First-principles data

With LDA, we obtain for Pb2SnTiO6 in P21/c (+3% biaxial strain in the (001) plane) a directionally averaged hole effective mass (harmonic mean) of 0.855 m₀.
With PBEsol, we obtain for chalcopyrite NaPN2 (biaxial ε∥ = -0.8%, (001) plane) (remark: doubtful) a directionally averaged hole effective mass (harmonic mean) of 1.545 m₀.
Calculations on monoclinic Zn2SO4 in P2/c, No. 13 with PBE+D3(BJ) yield a directionally averaged hole effective mass (harmonic mean) of 0.675 m₀, a Hill shear modulus of 22.69 GPa and a VRH Young's modulus of 59.43 GPa.
With PBE, we obtain for orthorhombic BaCaTi2O6 in Amm2, No. 38 (-1.5% (001) biaxial strain, out-of-plane dimension fixed) a directionally averaged hole effective mass (harmonic mean) of 1.292 m₀, a strain energy per atom of 7.186 meV/atom and an average in-plane stress (σxx + σyy)/2 (tensile > 0) of -5.823 GPa.
With rev-vdW-DF2, we obtain for α-GeSe in Pnma, No. 62 (remark: doubtful) a directionally averaged hole effective mass (harmonic mean) of 0.586 m₀.
With PBE, we obtain for Al3SbAs2 in P3m1 a directionally averaged hole effective mass (harmonic mean) of 0.231 m₀, a Hill shear modulus of 35.09 GPa, a VRH Young's modulus of 87.98 GPa, an elastic modulus C11 of 111.5 GPa and an elastic modulus C12 of 35.48 GPa.
With PBE, we obtain for CsPb2Br5 in I4/mcm a directionally averaged hole effective mass (harmonic mean) of 1.199 m₀.
With r2SCAN, we obtain for rhombohedral CdHgZn3S5 in R3m, No. 160 (biaxial ε∥ = -0.8%, (0001) plane) a directionally averaged hole effective mass (harmonic mean) of 0.442 m₀, a strain energy per atom of 1.169 meV/atom and an average in-plane stress (σxx + σyy)/2 (tensile > 0) of -0.965 GPa.